Ru2Ir2BeSi2 in Pnma
functional: r²SCAN
hardening of the highest Raman-active phonon for 1% linear compression: 24.5 cm-1

BiSn2Te3 in Cmcm, no. 63, (001) slab
functional: r2SCAN+rVV10
remark: perhaps lowered by a distortion
specific surface energy: 0.32 J m⁻²

Ca2La(O2)2F3 in Cmcm
functional: r²SCAN
net spin moment: 0.00 μ_B/atom

BiNiO3 in P21/c, temperature: 300
functional: Boltzmann equation in PET-OMat, on a structure that the potential relaxed and DFT didn't
average κ_L at room temperature (MLIP, BTE): 0.76 W m⁻¹ K⁻¹
highest principal lattice thermal conductivity at room temperature from the Peierls–Boltzmann equation with a machine-learned force field: 0.80 W m⁻¹ K⁻¹
lowest principal lattice thermal conductivity (LTC) at room temperature from a phonon BTE calculation with a machine learning potential (MLP): 0.74 W m⁻¹ K⁻¹
anisotropy factor κ_lat(max)/κ_lat(min) at room temperature from the BTE with MLIP force constants: 1.07
direction-averaged LTC in the isotopically pure limit at room temperature (MLP-based phonon BTE): 0.76 W m⁻¹ K⁻¹
mean relative phonon linewidth at room temperature (BTE, machine-learning potential): 6.02 %

Hf7Ni3 in P63mc, no. 186
functional: r²SCAN
heat of formation: -0.28 eV/atom

Zn3GaO4 in I-42m, no. 121
functional: anisotropic Eliashberg theory in r2SCAN
superconducting transition temperature from anisotropic Eliashberg theory in r2SCAN, including any correction for spin-orbit coupling: 0.0 K

Sc2RhIn in P4/mmm, spin-orbit: if heavy
functional: r²SCAN
electrical resistivity of a square nanowire 8 nm wide at room temperature (r2SCAN, with any SOC correction): 40.8 μΩ·cm

MgAu2O4 in P21/c, no. 14, (120) slab
functional: r²SCAN
specific surface energy: 0.44 J m⁻²